Calculated properties

Crystal & Space group & Method & Remark & Energy of mixing from TiCrC2 and TiWC2 in the R-3m structure [meV/atom] \\
\hline
rhombohedral Ti2CrWC4 & R-3m & PBEsol & doubtful: the cell and its end members may not have kept one structure & 9.469 \\